Task: estimate the DFT (r2SCAN) result for monoclinic N2P3Th4 (C2/m).
Answer: mean interband ε″ (800–2500 nm) 5.6

Q: What does DFT (r2SCAN) give for CaTaIr (P4/nmm)?
A: The mean interband ε″ (800–2500 nm) is 13.

Q: What does DFT (r2SCAN) give for tetragonal AgInZr2 (I4/mmm)?
A: The mean interband ε″ (800–2500 nm) is 26.

Q: What does DFT (r2SCAN) give for Ca2RhN2 (I4/mmm)?
A: The mean interband ε″ (800–2500 nm) is 13.